Simulation summary

crystal, space group, method, remark, result
Sr₂ZnSb₂, "Cmc2₁, no. 36", r²SCAN+rVV10 and r²SCAN, -, frequency of the strongest IR mode 148 1/cm; maximum IR mode intensity 312 km/mol; IR intensity summed over all modes 982 km/mol; max. polar LO freq. 183 1/cm
ZnGa4As4S, R3m, DFT-r2SCAN, signs depend on the cell's orientation, electronic contribution to the Pockels coefficient r33 3.89 pm/V; electronic contribution to the Pockels coefficient r22 -2.63 pm/V; electronic contribution to the Pockels coefficient r51 -1.60 pm/V; electronic contribution to the Pockels coefficient r13 -1.51 pm/V